formula  symmetry  method  remark  net moment [μB per atom]
cubic Ti₃ScCN₃  Pm3̄m  r2SCAN meta-GGA  -  0.00
orthorhombic Cu₃LuS₃  Cmc2₁  r2SCAN meta-GGA  -  0.00
hexagonal Li₃CsF₄  P6̄2c  DFT (PBE)  -  0.00
monoclinic OsZnSrO₅  C2/c  r2SCAN meta-GGA  the magnetic order is undecided  0.25
monoclinic Zn₂Si₂BN₅  C2  r2SCAN meta-GGA  -  0.00
orthorhombic NbO₂I  Ama2  r2SCAN+rVV10  -  0.00
TlF3  R-3c  r2SCAN meta-GGA  -  0.00
trigonal CrCoO₄H₂  P3̄m1  r2SCAN+rVV10  -  0.00
ZnIn2Te4  I-4  HSEsol  -  0.00
tetragonal Co₄ScBaP₄  P4/mmm  r2SCAN meta-GGA  the magnetic order is undecided  0.26
Sr4Ti2Ge3O10  C2/m  r2SCAN meta-GGA  -  0.00
rhombohedral YbCaO₂  R3̄m  r2SCAN meta-GGA  -  0.00